Calculated properties

HSE06 on r²SCAN+rVV10 geometries run on Y- and Nb-codoped o-ZrO2 (Pca2₁), Y at 12.5% and Nb at 12.5% of the cation sublattice, stress-free, one quasi-random Zr24Y4Nb4O64 cell, lowest unconstrained path found for polarization reversal in 32 formula units finished: calculated bandgap (at the transition state) = 4.75 eV
r²SCAN+rVV10 run on polar o-phase (Pca21) ZrO2 (011) film with 8 layers of metal ions and vacuum on both sides, polar axis c, 1×2 cell, with 3 × (F⁻ added on the positive face and O replaced by F on the negative face) per 76 Å² cell (remark: the same calculation in HSE06 missed its lab check; it may have no barrier to the lower form; only metastable; the k-mesh can miss a band edge) finished: ionisation energy I from bulk Ev at the surface with positive bound charge = 7.47 eV, IE from the bulk valence band edge (P⁻ face) = 7.04 eV
HSE06 run on wurtzite GaN in P63mc, Al on Ga's site next to interstitial N, charge +2, spin 1/2, about C1 symmetry, nucleus: Ga with 4 N at 1.94 to 1.96 Å, 3.95 Å from the atom with the most spin (remark: the isotropic part lacks core polarization) finished: ⁶⁹Ga isotropic hyperfine coupling = -7.79 MHz, anisotropic part (A∥ − a_iso)/2 of the ⁶⁹Ga hyperfine interaction = 0.48 MHz
transition-state theory on r²SCAN+rVV10 run on Si0.5Ge0.5(100)-(2×1), with one H on each dimer atom, reaction Ge-H* + Ru(tmm)(CO)3 → Ge-Ru(CO)3(tmm·H)* (Ru(tmm)(CO)3 = tricarbonyl(trimethylenemethane)ruthenium), 1.22 nm² cell, gas at 10 Pa (remark: this method missed its lab check on sticking probabilities; from a constrained structure, not a true saddle; one random arrangement of the alloy; with estimated vibrations) finished: Arrhenius activation energy at 250 °C, relative to the adsorbed state = 1.41 eV, log10(ν / s⁻¹) of the reaction out of the adsorbed state at 250 °C = 12.2, lg(k/s⁻¹) for the reaction starting from the adsorbed state, 250 °C = -1.4, log10 of the rate constant of the reverse reaction in s⁻¹ at 250 °C = -6.0, log10 of the reactive sticking probability at 250 °C = -15.2
RPBE run on Co at the coincidence interface of Ru(0001) with N-terminated WC-type TaN(0001), one solute atom per 1.01 nm², matched at 16:13 surface cells, rotated by 13.9°, TaN strained by 2.2% and 2.2% (remark: the same calculation in r2SCAN missed its lab check; an idealized interface, with no sites tried inside the TaN; the fracture surfaces are metastable) finished: ΔW_sep per solute atom (Rice-Wang), solute on the Ru fracture surface, negative for embrittlement = 0.12 eV
transition-state theory on ωB97M(2)//PBE0-D3(BJ) run on gas-phase reaction GeMe3(NHMe) → GeHMe3 + HN=CH2 (remark: not checked against measurements) finished: base-10 logarithm of the high-pressure limiting rate constant (in s⁻¹) at 200 °C = -23.3, base-10 logarithm of the high-pressure limiting rate constant (in s⁻¹) at 300 °C = -17.0, base-10 logarithm of the high-pressure limiting rate constant (in s⁻¹) at 400 °C = -12.5
PBE0-D3(BJ)//ωB97X-D3(BJ) run on gas-phase dissociative electron attachment e⁻ + InMeF(dmp) → InMeF⁻ + dmp, dmp: 3-dimethylaminopropyl (remark: not checked against measurements) finished: thermochemical onset at 0 K = 1.37 eV
r2SCAN run on Y- and Nb-codoped o-HfO2 (Pca2₁), Y at 6.25% and Nb at 6.25% of the cation sublattice, stress-free, one quasi-random Hf28Y2Nb2O64 cell, single domain, axis 1 the long one and 3 along the polarization as counted from fluorite (remark: not checked against measurements) finished: elastic stiffness constant C11 = 363 GPa, elastic stiffness constant C22 = 403 GPa, elastic stiffness constant C33 = 396 GPa, elastic stiffness constant C23 = 130 GPa, elastic stiffness constant C13 = 105 GPa, elastic stiffness constant C12 = 138 GPa
r2SCAN run on amorphous Ga-Zn mixed oxide with a molar Ga-to-Zn ratio of 1:1, Ga atom (bonded to 4 O at 1.83 to 1.87 Å) (the higher in coupling of 2 such), defect-free, quenched sample 2 (remark: such values missed their lab check; a learned potential made the glass; the sign means little, as η is near 1) finished: gallium-71 quadrupolar coupling C_Q = -6.6 MHz, quadrupole asymmetry parameter η = 0.92
r²SCAN+rVV10//rev-vdW-DF2 run on TiCl4 adsorbed on Si/Ti-terminated C54-TiSi2(131) (axes a < b < c) (remark: the same calculation in rev-vdW-DF2 missed its lab check on binding energies) finished: harmonic Gibbs free energy of adsorption at 10 Pa and 200 °C = -2.15 eV, harmonic Gibbs free energy of adsorption at 10 Pa and 300 °C = -1.88 eV, harmonic Gibbs free energy of adsorption at 10 Pa and 400 °C = -1.61 eV
harmonic transition-state theory on rev-vdW-DF2 run on reaction HCOOH* → HCO* + OH* on Ru(10-15) precovered with 0.6 cymene per nm², 1.69 nm² cell, cymene: p-cymene (remark: this method missed its lab check on clean surfaces' barriers; the search may have missed a lower arrangement of the layer) finished: log₁₀(k_−1/s⁻¹), reverse step, per site with θ = 1 for each reacting adsorbate, T = 300 °C = -0.4
B2GP-PLYP-D3(BJ)//ωB97X-D3(BJ) run on gas-phase DEA reaction SnI3 + e⁻ → SnI2⁻ + I (remark: not checked against measurements) finished: thermochemical onset at 0 K = -0.81 eV